Task: estimate the DFT (LDA) result for rhombohedral PbGeCTe in R3m (constrained to the PbGeCSe lattice).
Answer: DOS near EF (about ±0.2 eV) 0.230 states/eV per atom and average Fermi velocity 12.69 10⁵ m/s